First-principles data

[r2SCAN ΔSCF on r2SCAN+rVV10 geometries] amorphous InGaZnO4 with 6.9 OH per nm², surface Zn atom (bonded to 4 O; 1.8 Å below the surface's top heavy atom; one of 2 alike) (remark: its lab check passed, but had no case like this; one small patch, and a learned potential made the glass; the surface is metastable, as it has a lower form; its calibration, in a metal, may not carry over): vacuum-referenced Zn 2p3/2 core-level binding energy calibrated against one experimental peak = 1026.25 eV
[r2SCAN+rVV10] (101)-oriented α-cristobalite SiO2 with a single-silanol surface concentration of 4.9 × 10¹⁴ cm⁻², C atom (in CF2O; bonded to 2 F and O, and to O of the surface) of reacted COF2 (turned into CHF2O2 (with OH from the slab, on Si)), 0.61 nm⁻² coverage (remark: other products may be lower): shortest C–F bond length = 1.34 angstrom, maximum bond distance r_max(C–F) = 1.36 angstrom, bonded C–O distance = 1.36 angstrom, d(C–O_surf) = 1.35 angstrom, z coordinate relative to the highest non-hydrogen atom of the slab without adsorbate = 0.8 angstrom